Simulation summary

crystal & case & method & remark & transition-state energy relative to the separated reactants [eV] & barrier height measured from the adsorbed state [eV] \\
\hline
clean (110) surface of tungsten & reaction Hf(MeCp)2Me2 → Hf(MeCp)Me2* + MeCp* (Hf(MeCp)2Me2 = dimethylbis(methylcyclopentadienyl)hafnium) at a full inhibitor layer of aniline (bound by aniline → C6H6N* + ½ H2; 2.7 per nm²), 1.48 nm² supercell & r2SCAN+rVV10 & not checked against measurements; from a constrained structure, not a true saddle; the inhibitors move aside, over an unknown barrier & 5.11 & 6.00 \\
clean (0001) surface of ruthenium & reaction Ru(tmm)(CO)3 → C7H5O3Ru* + H* (by C-H scission; Ru(tmm)(CO)3 = tricarbonyl(trimethylenemethane)ruthenium) at a full inhibitor layer of 1,3-dimethylimidazol-2-ylidene (bound by IMe → C5H7N2* + ½ H2; 3.8 per nm²), less one molecule per cell,, 1.57 nm² supercell & optB88-vdW//r2SCAN+rVV10 & not checked against measurements; the top may be a constrained point on the way into the layer & 0.04 & 1.01 \\